Relaxed structures from a DFT study of these cases:
- an O vacancy with added F near the interface of amorphous Al2O3 on amorphous SiO2
- an O vacancy near the interface of amorphous Al2O3 on amorphous SiO2

They can include metastable forms and reference structures, such as a clean host or a free molecule. Learned potentials proposed many of the starting structures, and made any amorphous part.

A periodic cell (Al52FO147Si35, charge +1), relaxed in r2SCAN:
235
Lattice="11 0 0 0 11 0 0 0 24.3453" pbc="T T T"
Al 2.482 2.825 0.044
Al 5.442 1.051 0.065
O 0.924 2.013 0.218
O 3.973 8.944 0.224
O 3.018 6.092 0.315
Si 7.058 7.469 0.261
O 4.108 2.149 0.429
Si 8.835 5.231 0.464
Al 5.94 4.851 0.604
O 2.175 10.591 0.627
Al 0.473 0.385 0.841
Al 10.501 2.91 0.821
O 7.601 4.41 1.193
O 6.002 6.586 1.186
Al 9.847 7.776 1.178
O 8.084 8.351 1.218
O 9.684 1.421 1.263
O 1.809 8.124 1.538
Al 3.71 10.249 1.514
O 5.171 0.224 1.675
O 2.541 3.487 1.723
O 9.48 6.09 1.722
Al 2.36 6.457 1.863
Al 4.134 2.91 2.121
O 5.369 4.105 2.073
O 10.841 3.599 2.418
Al 8.552 1.291 2.59
O 10.509 8.519 2.567
O 0.516 10.907 2.587
Al 7.463 9.11 2.811
Al 1.231 9.255 2.813
O 7.548 10.856 2.778
O 1.185 5.589 2.878
Al 5.4 6.815 2.92
O 7.096 2.289 3.027
Al 7.089 4.139 3.021
O 5.885 8.458 3.035
Al 1.494 3.732 3.124
Al 10.261 5.186 3.066
O 3.043 9.946 3.108
Al 5.94 0.877 3.216
O 3.638 6.575 3.165
O 4.371 1.955 3.589
O 8.699 4.414 3.798
O 6.286 5.603 3.917
Al 0.256 0.911 3.993
O 1.511 2.106 4.032
O 9.56 1.455 4.055
O 8.443 8.396 4.086
O 2.795 4.099 4.313
Al 10.233 7.987 4.298
O 0.997 8.593 4.439
O 10.228 6.249 4.48
Al 3.862 10.319 4.616
O 5.56 10.797 4.603
Al 3.014 5.783 4.679
Al 3.112 2.386 4.949
Al 9.311 2.428 5.53
Al 9.146 5.152 5.495
O 0.254 10.902 5.483
O 3.012 0.572 5.56
O 10.642 3.595 5.636
O 3.555 8.849 5.588
Al 7.73 8.161 5.699
O 4.35 5.661 5.778
Al 6.164 5.875 5.754
O 7.926 6.389 5.928
Al 1.872 8.397 5.901
O 1.915 6.63 5.992
Al 6.514 0.005 6.13
O 7.966 9.948 6.125
O 6.016 7.691 6.192
O 10.008 8.446 6.173
O 6.599 1.67 6.332
O 8.315 3.671 6.298
Al 9.698 10.39 6.434
Al 1.631 0.201 6.56
O 3.374 3.038 6.667
O 9.514 1.184 6.767
Al 4.687 8.569 6.9
O 6.022 4.529 7.048
O 10.052 5.623 7.124
Al 4.285 4.535 7.242
O 5.575 10.041 7.215
Al 6.979 3.061 7.258
Al 10.689 4.015 7.342
O 1.719 9.565 7.331
Al 10.092 7.298 7.533
O 1.258 1.458 7.723
Al 1.785 5.998 7.651
O 1.356 4.321 7.8
O 3.493 6.057 8.139
O 10.103 10.38 8.211
Al 10.538 1.198 8.333
Al 2.399 2.895 8.251
O 0.645 7.151 8.449
O 10.013 2.925 8.587
O 8.835 7.977 8.614
O 4 8.828 8.565
F 7.895 5.354 8.849
O 7.169 2.608 8.993
O 4.013 3.692 8.966
Al 2.429 9.492 9.012
Al 5.716 9.747 8.967
O 7.338 10.529 9.21
Al 8.864 9.675 9.25
Al 7.643 6.93 9.379
O 5.057 0.32 9.605
O 6.244 8.021 9.618
Al 8.713 3.08 9.791
Al 3.675 5.983 9.887
O 1.852 2.797 9.966
O 2.498 10.965 9.954
O 10.915 0.914 10.204
Al 6.697 1.028 10.17
O 1.923 5.622 10.26
Al 0.763 7 10.255
O 1.863 8.416 10.403
Al 4.827 3.745 10.524
O 5.338 5.434 10.452
O 8.456 1.481 10.749
Al 1.613 1.285 10.846
O 9.505 4.11 10.946
O 9.327 9.943 10.892
O 7.758 6.762 11.127
O 4.018 7.263 11.073
O 10.309 7.301 11.081
Al 4.126 10.988 11.081
Si 9.679 0.455 11.214
O 5.889 2.603 11.307
Al 1.651 4.008 11.296
Al 5.861 7.105 11.266
Si 2.908 8.253 11.729
O 5.942 0.075 11.775
O 3.459 3.951 11.802
O 3.144 1.141 12.026
O 3.652 9.593 12.025
Si 9.067 7.121 12.095
O 0.942 2.4 12.217
Si 9.137 4.352 12.501
O 7.541 4.138 12.609
O 0.988 5.029 12.55
O 10.098 0.717 12.737
Si 6.452 3.024 12.835
O 2.057 7.47 12.835
O 6.014 7.794 12.847
O 9.377 5.844 13.02
O 8.597 8.279 13.109
Si 6.161 0.267 13.379
Si 10.799 2.062 13.357
O 6.974 1.68 13.546
O 9.802 3.294 13.497
Si 3.696 3.96 13.472
O 5.286 3.812 13.628
Si 1.673 6.045 13.574
Si 3.252 1.09 13.679
Si 7.125 8.434 13.824
O 4.71 0.534 14.056
O 3.043 2.64 14.14
O 3.075 5.322 14.062
O 6.914 10.039 14.051
O 2.141 0.138 14.347
O 0.693 6.422 14.763
O 0.214 1.718 14.865
O 7.104 7.759 15.288
Si 1.111 0.561 15.547
O 0.237 10.334 16.078
Si 0.035 6.461 16.227
O 9.822 5.402 16.411
O 10.441 7.937 16.511
O 1.968 1.175 16.747
Si 6.9 7.79 16.894
O 1.198 6.094 17.266
O 5.449 7.16 17.251
Si 10.741 9.334 17.257
O 7.091 9.36 17.381
O 8.192 1.125 17.582
O 7.868 6.693 17.583
O 1.652 3.544 17.74
Si 8.891 5.46 17.749
O 3.154 8.03 17.826
O 8.248 3.955 17.914
O 9.476 9.923 18.043
Si 1.9 2.005 18.119
Si 7.996 10.543 18.102
O 3.484 5.452 18.237
Si 1.905 5.054 18.262
Si 4.239 6.905 18.268
O 0.82 9.105 18.419
Si 8.069 2.468 18.558
O 3.311 1.879 18.903
Si 2.318 8.879 18.905
O 9.816 5.937 18.998
O 0.79 1.298 19.105
O 3.042 10.296 19.059
O 6.577 2.269 19.19
O 7.358 10.768 19.591
O 1.191 5.135 19.722
O 9.124 2.355 19.814
O 4.695 7.13 19.824
Si 3.439 0.6 19.895
Si 6.425 0.979 20.176
Si 10.738 5.604 20.289
O 2.347 8.061 20.305
O 4.937 0.442 20.363
Si 0.829 1.132 20.742
Si 3.674 7.487 21.048
O 2.378 0.799 21.129
O 9.811 4.565 21.11
Si 9.771 2.978 21.178
O 0.325 2.54 21.334
O 10.836 0.05 21.402
O 0.045 6.72 21.383
O 6.8 1.482 21.64
O 4.322 8.689 21.928
O 3.385 6.232 22
O 9.854 8.812 22.136
O 8.986 2.498 22.509
Si 0.004 7.757 22.591
Si 10.004 10.336 22.607
Si 7.84 1.41 22.847
O 1.471 8.396 22.847
O 8.534 10.955 22.841
O 2.569 3.987 23.156
Si 3.492 5.294 23.316
Si 4.977 9.239 23.267
O 5.165 10.808 23.269
O 5.054 4.852 23.518
O 6.344 8.412 23.563
O 7.959 6.296 23.909
O 10.534 7.237 24.056
O 10.736 10.306 24.057
O 7.019 1.724 24.207
O 9.904 4.237 24.235
Al 2.146 8.896 24.309

A periodic cell (Al52FO147Si35, charge +1), relaxed in r2SCAN:
235
Lattice="11 0 0 0 11 0 0 0 24.3453" pbc="T T T"
Al 2.405 8.419 0.007
Al 5.382 1.013 0.106
Al 2.511 2.901 0.107
O 2.9 6.341 0.18
Si 7.147 7.419 0.238
O 4.205 8.721 0.335
O 1.048 1.962 0.362
Si 8.934 5.169 0.446
O 4.079 2.145 0.49
Al 6.032 4.81 0.575
O 2.383 10.313 0.57
Al 0.872 0.225 0.737
Al 10.536 2.828 0.867
O 9.48 1.542 1.212
O 7.683 4.363 1.173
O 6.085 6.547 1.168
Al 9.884 7.763 1.2
O 8.124 8.318 1.227
Al 3.844 10.047 1.561
O 5.176 0.193 1.715
O 2.636 3.686 1.745
O 9.57 6.056 1.697
O 1.873 8.007 1.655
Al 2.397 6.334 1.906
O 5.452 4.087 2.053
Al 4.178 2.943 2.157
O 10.924 3.572 2.432
O 0.645 10.877 2.499
Al 8.527 1.292 2.59
O 10.546 8.527 2.578
Al 7.464 9.1 2.801
Al 1.291 9.2 2.838
O 7.537 10.844 2.796
Al 5.447 6.779 2.894
Al 7.14 4.117 3.011
O 1.226 5.565 2.983
O 5.872 8.449 2.985
O 7.096 2.278 3.118
Al 10.316 5.158 3.064
O 3.094 9.876 3.142
Al 5.943 0.862 3.243
Al 1.542 3.71 3.173
O 3.699 6.466 3.154
O 4.399 1.968 3.609
O 8.755 4.403 3.75
Al 0.317 0.867 3.91
O 6.324 5.585 3.912
O 9.624 1.413 3.998
O 1.581 2.059 3.994
O 8.449 8.389 4.068
Al 10.247 7.978 4.291
O 2.825 4.071 4.381
O 10.239 6.245 4.46
O 1.021 8.54 4.47
Al 3.885 10.28 4.648
O 5.571 10.806 4.649
Al 3.012 5.767 4.721
Al 3.154 2.353 4.978
Al 9.398 2.413 5.446
O 0.277 10.871 5.428
Al 9.162 5.151 5.452
O 3.033 0.541 5.573
O 10.71 3.573 5.585
O 3.564 8.805 5.597
Al 6.187 5.902 5.732
Al 7.795 8.165 5.707
O 4.362 5.727 5.816
O 7.954 6.38 5.912
Al 1.888 8.335 5.939
O 8.322 3.631 6.143
O 1.949 6.583 6.103
O 7.976 9.965 6.117
O 6.064 7.705 6.152
O 9.961 8.418 6.158
Al 6.511 10.991 6.188
Al 9.709 10.391 6.391
Al 1.634 0.152 6.541
O 6.556 1.629 6.551
O 9.546 1.186 6.705
O 3.437 3.007 6.689
Al 4.708 8.513 6.888
O 6.04 4.559 7.016
O 10.059 5.57 7.077
Al 7.033 3.129 7.169
O 5.587 9.986 7.239
Al 10.762 3.995 7.286
Al 4.293 4.561 7.251
O 1.698 9.526 7.329
Al 10.076 7.241 7.512
O 1.279 1.42 7.696
O 1.407 4.258 7.775
Al 1.845 5.954 7.814
O 10.089 10.392 8.174
Al 10.555 1.189 8.286
Al 2.449 2.837 8.252
O 3.527 5.888 8.327
O 0.602 7.117 8.45
O 10.008 2.912 8.514
O 3.983 8.762 8.525
O 8.827 7.984 8.58
F 8.001 5.446 8.774
O 7.177 3.049 8.988
O 4.166 3.625 8.985
Al 2.418 9.398 9.005
Al 5.672 9.642 8.979
Al 8.872 9.661 9.214
O 7.303 10.438 9.273
Al 7.634 6.96 9.375
O 6.197 7.968 9.624
O 5.037 0.175 9.683
Al 8.803 3.099 9.79
Al 5.718 3.649 9.851
O 1.874 2.739 9.951
O 2.453 10.87 9.967
Al 3.676 5.373 10.142
O 10.904 0.929 10.167
O 1.747 5.484 10.189
Al 0.723 6.932 10.254
Al 6.639 0.736 10.415
O 5.564 5.297 10.41
O 1.903 8.278 10.355
O 8.419 1.448 10.617
Al 1.617 1.242 10.835
O 9.714 4.061 10.928
O 9.345 9.933 10.853
O 7.768 6.756 11.105
O 3.99 6.905 11.134
O 10.301 7.285 11.113
Al 4.036 10.85 11.097
Si 9.669 0.451 11.153
O 5.9 2.432 11.152
Al 5.841 6.983 11.244
Al 1.497 3.967 11.285
O 3.3 4.156 11.699
Si 2.942 8.03 11.66
O 3.729 9.361 11.913
O 5.912 10.944 11.879
O 3.098 1.012 12.052
Si 9.044 7.111 12.098
O 0.902 2.345 12.209
O 7.587 3.985 12.273
Si 9.17 4.319 12.444
O 0.87 4.975 12.592
O 10.001 0.726 12.691
Si 6.408 2.993 12.653
O 1.983 7.4 12.777
O 6.025 7.76 12.805
O 9.264 5.804 13.018
O 8.589 8.286 13.099
Si 10.742 2.032 13.344
Si 3.673 4.042 13.302
O 5.284 3.892 13.374
Si 6.131 0.251 13.463
O 6.896 1.701 13.498
O 9.748 3.269 13.498
Si 1.606 6.005 13.569
Si 3.244 1.116 13.696
Si 7.108 8.419 13.8
O 3.091 2.695 14.012
O 4.679 0.519 14.114
O 3.031 5.325 14.052
O 6.904 10.023 14.109
O 2.147 0.203 14.431
O 0.631 6.437 14.752
O 0.128 1.673 14.851
O 7.1 7.732 15.257
Si 1.08 0.603 15.596
O 0.285 10.334 16.143
Si 10.964 6.523 16.207
O 9.784 5.433 16.429
O 10.321 7.989 16.456
O 1.853 1.312 16.793
Si 6.885 7.846 16.854
O 5.404 7.296 17.203
O 1.148 6.268 17.262
Si 10.694 9.332 17.271
O 7.104 9.422 17.306
O 8.158 1.193 17.598
O 7.799 6.729 17.583
O 1.714 3.731 17.664
Si 8.842 5.516 17.759
O 3.2 8.304 17.894
O 8.192 4.016 17.953
O 9.46 9.999 18.046
Si 1.88 2.205 18.123
Si 7.973 10.597 18.078
Si 1.878 5.229 18.24
O 3.437 5.676 18.243
Si 4.229 7.103 18.264
O 0.718 8.972 18.45
Si 8.014 2.523 18.59
O 3.31 1.993 18.854
O 9.774 6.049 18.979
Si 2.219 8.979 18.979
O 0.755 1.677 19.191
O 6.526 2.289 19.225
O 2.657 10.493 19.223
O 7.301 10.774 19.556
O 1.145 5.23 19.695
O 9.063 2.43 19.849
O 4.74 7.261 19.814
Si 3.345 0.764 19.914
O 4.848 0.397 20.238
Si 6.346 0.957 20.153
Si 10.701 5.727 20.268
O 2.359 8.102 20.335
Si 0.805 1.359 20.801
Si 3.696 7.514 21.036
O 9.765 4.695 21.078
O 2.389 1.179 21.182
Si 9.611 3.125 21.222
O 10.966 0.079 21.3
O 0.016 6.84 21.361
O 0.103 2.588 21.572
O 6.648 1.365 21.659
O 3.407 6.194 21.906
O 4.326 8.629 22.027
O 9.898 8.945 22.155
O 8.611 2.832 22.455
Si 0.023 7.856 22.598
Si 10.095 10.489 22.55
O 8.67 0.215 22.743
Si 7.737 1.523 22.823
O 1.524 8.377 22.899
O 2.515 4.068 23.226
Si 3.458 5.362 23.286
Si 5.078 9.154 23.322
O 5.154 10.726 23.352
O 6.487 8.364 23.496
O 4.988 4.905 23.596
O 8.034 6.229 23.896
O 10.531 7.305 24.044
O 10.816 10.487 23.985
O 6.905 1.759 24.189
O 10.041 4.194 24.246

A periodic cell (Al52FO147Si35, charge +2, net moment 1 μB), relaxed in r2SCAN:
235
Lattice="11 0 0 0 11 0 0 0 24.3453" pbc="T T T"
Al 2.4 8.402 0.02
Al 5.352 1.009 0.115
Al 2.478 2.896 0.113
O 2.876 6.344 0.183
Si 7.11 7.413 0.246
O 1.016 1.95 0.367
Si 8.885 5.157 0.439
O 4.196 8.717 0.351
O 4.046 2.141 0.492
Al 5.988 4.808 0.574
O 2.37 10.303 0.576
Al 0.865 0.209 0.748
Al 10.501 2.811 0.859
O 9.437 1.536 1.224
O 7.64 4.352 1.169
O 6.047 6.541 1.176
Al 9.842 7.766 1.21
O 8.085 8.312 1.24
Al 3.827 10.037 1.58
O 5.149 0.197 1.728
O 9.534 6.051 1.677
O 1.853 7.999 1.664
O 2.597 3.671 1.757
Al 2.37 6.324 1.911
O 5.412 4.082 2.055
Al 4.143 2.93 2.161
O 10.873 3.552 2.434
O 0.621 10.86 2.505
Al 8.497 1.277 2.612
O 10.525 8.509 2.589
Al 7.428 9.089 2.823
O 7.506 10.835 2.814
O 1.154 5.543 2.924
Al 5.411 6.771 2.907
Al 1.274 9.183 2.856
Al 7.089 4.106 3.002
Al 10.295 5.163 3.031
O 5.833 8.439 3
O 7.072 2.276 3.129
Al 1.502 3.693 3.183
O 3.66 6.444 3.175
O 3.071 9.862 3.156
Al 5.911 0.86 3.263
O 4.371 1.973 3.621
O 8.723 4.436 3.721
Al 0.294 0.842 3.923
O 6.304 5.569 3.918
O 9.603 1.405 4.01
O 1.546 2.048 4.001
O 8.424 8.365 4.075
Al 10.223 7.973 4.304
O 2.761 4.075 4.4
O 10.217 6.224 4.449
O 1.002 8.511 4.485
Al 3.865 10.259 4.667
O 5.545 10.798 4.66
Al 3.012 5.754 4.768
Al 3.123 2.345 4.99
O 0.252 10.847 5.436
Al 9.379 2.368 5.482
Al 9.164 5.114 5.473
O 3.002 0.525 5.573
O 10.661 3.573 5.59
O 3.556 8.778 5.608
Al 7.792 8.144 5.729
O 4.37 5.697 5.83
Al 6.189 5.88 5.755
O 7.953 6.351 5.906
Al 1.878 8.313 5.958
O 8.281 3.6 6.105
O 1.946 6.562 6.128
O 7.963 9.948 6.118
O 6.063 7.678 6.177
O 9.931 8.387 6.166
Al 6.497 10.97 6.198
Al 9.693 10.365 6.417
Al 1.613 0.132 6.552
O 6.553 1.609 6.553
O 9.534 1.158 6.733
O 3.43 2.989 6.69
Al 4.699 8.489 6.907
O 6.04 4.542 7.035
O 10.048 5.548 7.084
Al 7.022 3.107 7.182
O 5.576 9.965 7.246
Al 10.762 3.978 7.304
Al 4.292 4.535 7.274
O 1.683 9.509 7.337
Al 10.06 7.22 7.534
O 1.262 1.408 7.699
O 1.409 4.238 7.772
Al 1.842 5.935 7.86
O 10.084 10.364 8.192
Al 10.548 1.168 8.315
Al 2.448 2.814 8.262
O 3.533 5.868 8.339
O 9.993 2.897 8.516
O 0.586 7.104 8.46
O 3.969 8.747 8.535
O 8.807 7.968 8.587
F 7.999 5.434 8.781
O 7.174 3.035 8.995
O 4.163 3.593 8.982
Al 2.408 9.39 9.018
Al 5.664 9.63 8.991
Al 8.861 9.641 9.237
O 7.296 10.425 9.278
Al 7.614 6.943 9.387
O 6.182 7.957 9.632
O 5.03 0.165 9.687
Al 8.797 3.09 9.807
Al 5.711 3.636 9.857
O 1.859 2.728 9.954
O 2.445 10.867 9.971
O 10.895 0.916 10.182
Al 3.671 5.367 10.16
O 1.736 5.477 10.168
Al 0.708 6.927 10.27
Al 6.632 0.725 10.422
O 5.553 5.286 10.412
O 1.891 8.27 10.363
O 8.413 1.438 10.627
Al 1.611 1.234 10.849
O 9.733 4.051 10.93
O 9.332 9.923 10.874
O 7.75 6.745 11.117
O 3.978 6.896 11.148
O 10.28 7.279 11.116
Al 4.032 10.847 11.104
Si 9.659 0.44 11.171
O 5.886 2.418 11.155
Al 1.477 3.959 11.282
Al 5.828 6.977 11.256
O 3.284 4.155 11.694
Si 2.932 8.028 11.67
O 3.723 9.357 11.916
O 5.906 10.937 11.886
O 3.091 1.007 12.057
Si 9.027 7.102 12.107
O 0.896 2.344 12.219
O 7.593 3.961 12.238
Si 9.171 4.311 12.442
Si 6.404 2.988 12.648
O 0.859 4.989 12.576
O 9.996 0.721 12.706
O 1.969 7.404 12.787
O 6.011 7.761 12.812
O 9.248 5.793 13.023
O 8.578 8.277 13.11
Si 3.67 4.042 13.297
Si 10.736 2.03 13.354
O 5.284 3.904 13.358
Si 6.125 0.249 13.469
O 6.886 1.702 13.503
O 9.742 3.268 13.506
Si 1.597 6.004 13.569
Si 3.242 1.114 13.701
Si 7.095 8.42 13.804
O 3.097 2.695 14.013
O 3.02 5.321 14.047
O 4.673 0.512 14.122
O 6.9 10.023 14.118
O 2.142 0.205 14.437
O 0.62 6.423 14.755
O 0.122 1.677 14.863
O 7.082 7.731 15.263
Si 1.074 0.601 15.598
O 0.28 10.33 16.143
Si 10.946 6.521 16.204
O 9.765 5.432 16.433
O 10.3 7.987 16.455
O 1.842 1.304 16.806
Si 6.866 7.851 16.854
O 5.387 7.302 17.217
O 1.121 6.272 17.272
Si 10.678 9.332 17.263
O 7.084 9.424 17.312
O 8.132 1.196 17.598
O 7.78 6.736 17.591
O 1.698 3.733 17.664
Si 8.816 5.514 17.753
O 8.158 4.018 17.948
O 3.179 8.302 17.904
O 9.445 10.005 18.038
Si 1.868 2.209 18.122
Si 7.956 10.598 18.076
Si 1.861 5.231 18.237
O 3.42 5.677 18.247
Si 4.21 7.102 18.275
O 0.693 8.969 18.454
Si 7.986 2.526 18.581
O 3.292 1.997 18.866
O 9.737 6.03 18.992
Si 2.193 8.981 18.983
O 0.737 1.694 19.198
O 6.505 2.287 19.231
O 2.627 10.497 19.227
O 7.292 10.775 19.561
O 1.131 5.235 19.697
O 9.04 2.447 19.842
O 4.713 7.263 19.827
Si 3.326 0.763 19.916
Si 6.324 0.947 20.148
O 4.828 0.383 20.238
Si 10.689 5.729 20.264
O 2.33 8.111 20.344
Si 0.792 1.365 20.798
Si 3.666 7.514 21.044
O 9.771 4.694 21.097
O 2.369 1.174 21.189
Si 9.584 3.125 21.219
O 10.932 0.093 21.301
O 10.986 6.851 21.357
O 0.069 2.574 21.59
O 6.618 1.369 21.656
O 3.364 6.191 21.908
O 4.288 8.623 22.047
O 9.889 8.963 22.144
O 8.572 2.837 22.445
Si 0.005 7.86 22.596
Si 10.072 10.509 22.558
O 8.643 0.224 22.748
Si 7.7 1.527 22.825
O 1.5 8.369 22.918
O 2.469 4.07 23.238
Si 3.422 5.358 23.285
Si 5.057 9.152 23.33
O 5.141 10.724 23.357
O 6.466 8.36 23.497
O 4.949 4.896 23.592
O 7.991 6.222 23.895
O 10.467 7.335 24.032
O 10.791 10.496 23.99
O 6.874 1.763 24.19
O 9.996 4.178 24.244

A periodic cell (Al52FO147Si35, net moment 1 μB), relaxed in r2SCAN:
235
Lattice="11 0 0 0 11 0 0 0 24.3453" pbc="T T T"
Al 5.415 1.063 0.085
Al 2.462 2.839 0.073
O 0.911 2.019 0.239
O 3.026 6.095 0.335
Si 7.047 7.465 0.276
O 3.962 8.947 0.254
O 4.081 2.157 0.445
Si 8.82 5.225 0.46
Al 5.929 4.843 0.6
O 2.177 10.608 0.645
Al 0.473 0.394 0.881
Al 10.488 2.909 0.85
O 7.586 4.406 1.18
O 5.985 6.576 1.183
Al 9.837 7.775 1.194
O 8.076 8.347 1.226
O 9.673 1.417 1.276
O 1.794 8.13 1.548
Al 3.703 10.252 1.542
O 5.153 0.243 1.693
O 9.472 6.084 1.713
O 2.526 3.491 1.754
Al 2.343 6.461 1.88
Al 4.119 2.91 2.144
O 5.352 4.1 2.061
O 10.829 3.587 2.441
Al 8.541 1.283 2.608
O 10.51 8.512 2.58
O 0.511 10.91 2.619
Al 7.446 9.102 2.823
Al 1.221 9.249 2.847
O 7.533 10.849 2.789
O 1.154 5.589 2.86
Al 5.364 6.809 2.923
O 7.08 2.29 2.981
Al 7.063 4.136 3.015
O 5.864 8.45 3.002
Al 10.23 5.172 3.07
O 3.019 9.943 3.121
Al 5.931 0.89 3.24
Al 1.481 3.75 3.159
O 3.603 6.581 3.19
O 4.366 1.977 3.621
O 8.664 4.414 3.778
O 6.226 5.583 3.908
Al 0.242 0.924 4.029
O 9.539 1.436 4.072
O 1.504 2.119 4.051
O 8.442 8.376 4.068
Al 10.232 7.959 4.309
O 2.774 4.132 4.359
O 10.23 6.22 4.483
O 0.997 8.554 4.462
Al 3.831 10.304 4.632
O 5.527 10.757 4.569
Al 2.982 5.821 4.742
Al 3.091 2.396 4.983
Al 9.143 5.113 5.501
O 0.255 10.886 5.495
O 2.997 0.567 5.567
Al 9.209 2.374 5.565
O 10.569 3.569 5.61
O 3.536 8.821 5.572
Al 6.153 5.878 5.745
Al 7.785 8.126 5.705
O 4.319 5.799 5.841
O 7.917 6.352 5.841
Al 1.858 8.364 5.946
O 6.896 1.605 5.96
Al 6.555 10.941 6.046
O 1.893 6.61 6.09
O 7.998 9.916 6.11
O 6.061 7.708 6.188
O 9.975 8.405 6.169
O 8.298 3.682 6.331
Al 9.713 10.383 6.461
Al 1.629 0.18 6.587
O 3.374 3.021 6.687
O 9.533 1.172 6.809
O 5.915 4.397 6.867
Al 4.699 8.561 6.86
Al 6.893 2.957 7.045
O 10.014 5.598 7.143
Al 4.21 4.586 7.249
O 5.562 10.072 7.156
Al 10.699 3.999 7.314
O 1.709 9.546 7.339
Al 10.069 7.273 7.55
O 1.269 1.437 7.74
O 1.366 4.284 7.755
Al 1.799 5.978 7.806
O 10.126 10.37 8.23
Al 2.398 2.873 8.296
O 3.472 5.939 8.318
Al 10.551 1.201 8.373
F 7.479 5.675 8.42
O 0.603 7.169 8.451
O 4.008 8.813 8.495
O 10.065 2.938 8.598
O 8.822 8.021 8.605
O 6.626 2.457 8.723
Al 5.682 9.736 8.929
O 4.065 3.703 8.995
Al 2.446 9.439 9.014
O 7.311 10.549 9.118
Al 8.839 9.71 9.238
Al 7.562 7.041 9.34
O 4.996 0.258 9.555
Al 5.746 3.687 9.714
O 6.201 8.102 9.684
O 1.801 2.769 9.991
Al 8.966 3.29 9.959
O 2.458 10.908 9.966
Al 6.626 1.025 10.067
Al 3.635 5.343 10.138
O 10.913 0.913 10.239
O 1.694 5.508 10.206
Al 0.736 6.985 10.248
O 5.539 5.327 10.342
O 1.919 8.319 10.359
O 8.454 1.561 10.535
Al 1.633 1.257 10.876
O 9.231 10.008 10.892
O 7.787 6.705 11.048
Al 4.124 10.922 11.045
O 5.96 2.592 11.107
O 10.157 3.987 11.134
O 3.974 6.91 11.113
O 10.304 7.326 11.091
Si 9.603 0.524 11.169
Al 5.811 6.987 11.202
Al 1.35 4 11.306
Si 2.985 8.08 11.643
O 5.953 0.1 11.702
O 3.27 4.189 11.677
O 3.806 9.403 11.834
O 3.164 1.067 12.008
Si 9.041 7.107 12.057
O 0.954 2.28 12.33
O 7.855 3.936 12.264
Si 6.533 3.088 12.573
Si 9.41 4.334 12.573
O 9.873 0.831 12.718
O 0.943 5.021 12.697
O 2.053 7.477 12.806
O 6.02 7.739 12.77
O 9.345 5.856 13.033
O 8.574 8.271 13.062
Si 3.782 4.107 13.231
Si 6.19 0.32 13.293
O 5.412 4.041 13.257
O 6.933 1.772 13.433
Si 10.763 2.001 13.428
Si 3.34 1.175 13.641
Si 1.735 6.066 13.599
O 9.922 3.339 13.713
Si 7.09 8.449 13.735
O 6.934 10.066 13.944
O 4.757 0.523 14.018
O 3.264 2.753 13.991
O 3.175 5.391 14.027
O 2.251 0.255 14.391
O 0.799 6.49 14.822
O 0.112 1.513 14.913
O 7.041 7.81 15.224
Si 1.192 0.534 15.584
O 0.501 10.206 16.141
Si 0.062 6.493 16.234
O 9.877 5.396 16.411
O 10.385 7.939 16.511
O 1.949 1.271 16.78
Si 6.904 7.835 16.829
O 1.198 6.197 17.329
O 5.457 7.246 17.269
Si 10.781 9.302 17.27
O 7.147 9.398 17.322
O 8.184 1.185 17.544
O 7.869 6.71 17.485
Si 8.898 5.495 17.711
O 1.705 3.64 17.751
O 8.233 4 17.905
O 3.195 8.164 17.894
O 9.531 10.034 17.956
Si 8.03 10.592 18.039
Si 1.919 2.101 18.143
Si 1.914 5.144 18.297
O 3.486 5.564 18.289
Si 4.26 7.007 18.301
Si 8.058 2.509 18.539
O 0.743 8.97 18.512
O 3.342 1.926 18.897
O 9.791 6.006 18.973
Si 2.261 8.896 18.982
O 0.811 1.454 19.171
O 6.574 2.281 19.188
O 2.819 10.378 19.185
O 7.392 10.783 19.535
O 1.162 5.177 19.742
O 9.119 2.397 19.791
Si 3.417 0.668 19.919
O 4.737 7.192 19.859
Si 6.42 0.955 20.128
O 4.935 0.375 20.251
Si 10.703 5.67 20.272
O 2.353 8.034 20.346
Si 0.858 1.261 20.803
O 9.752 4.637 21.072
Si 3.694 7.491 21.079
O 2.428 1.005 21.187
Si 9.706 3.054 21.167
O 10.938 0.1 21.44
O 0.247 2.614 21.42
O 0.006 6.776 21.376
O 6.743 1.401 21.62
O 3.402 6.226 22.012
O 4.307 8.701 21.967
O 9.87 8.887 22.126
O 8.832 2.632 22.455
Si 10.988 7.802 22.594
Si 10.053 10.4 22.617
O 8.602 0.062 22.831
Si 7.794 1.454 22.819
O 1.466 8.408 22.865
O 2.545 3.998 23.18
Si 3.486 5.293 23.336
Si 4.966 9.247 23.304
O 5.141 10.816 23.292
O 5.044 4.834 23.514
O 6.338 8.423 23.584
O 7.946 6.297 23.907
O 10.499 7.274 24.047
O 10.753 10.322 24.078
O 6.977 1.748 24.18
O 9.898 4.227 24.243
Al 2.131 8.916 24.331
